According to GGA-PBE, KAuC2N2 (R-3) has an enthalpy of formation of -0.16 eV/atom.

At the GGA-PBE level, Sn2GeC (Pm) shows an average volume per atom of 22.1 A^3/atom.

At the LDA level, HNiS2 (Cmcm) shows a DOS within ~0.2 eV of EF of 0.314 states/eV per atom.

At the GGA-PBEsol level, ZrSn3O6 (P4/mmm) shows an electron effective mass of 0.25 m0.

At the rSCAN level, KAgO (F-43m) (remark: doubtful: the gap is so narrow that the bands may be crossed or inverted) shows a calculated smallest direct gap of 0.047 eV.

At the GLLB-SC level, zinc-blende aluminium phosphide shows an electron effective mass of 0.33 m0.

At the GGA-PBE level, La2RuAlO6 (P4/mmm) shows an enthalpy of formation of -2.60 eV/atom.

According to GGA-PBEsol, KLaSn2O6 (Amm2) (ε_biax = -1% in the (010) plane) (remark: doubtful) has a harmonic mean of the directional hole effective masses of 1.905 m0.

At the GGA-PBEsol level, L12 Cu3Ag (Pm-3m) (ε_biax = -2% in the (001) plane) (remark: without LO-TO splitting) shows a maximum zone-center phonon frequency (no LO-TO splitting) of 245 1/cm.

According to PET-OMat-S (machine-learned potential), Fe3Pt2Pd3Ag4 (P2/m) (remark: not the ground state) has a lowest optical-branch frequency at the BZ center (negative for an imaginary mode) of 58.65 1/cm.

According to RPBE+D3, corundum-type In2O3 (R-3c) has a calculated bandgap of 0.99 eV. In the lab, it shows a band gap of 3.0 eV (corundum type, approximate).

At the MACE-MPA-0+D3(BJ) (machine-learned potential) level, Ba2YGaS5 (Cmc21) (ε_biax = -0.5% in the (010) plane) shows an E(ε) − E(0) of 0.311 meV/atom and an average in-plane stress (tensile positive) of -0.382 GPa.